Computed values

| compound | case | functional | remark | isotropic 29Si hyperfine splitting constant of the atom bearing the most spin density, in the +1 charge state [MHz] |
|---|---|---|---|---|
| oxygen in place of carbon close to where SiO2 meets the polar surfaces of the 4H polytype of SiC | 3.6 Å into the 4H-SiC from interface 2, the C face, (000-1), of 4H-SiC against SiO2, at a site bonded to 4 Si | hybrid DFT (HSE06) | one site in one model; this method missed its lab check | -216.1 |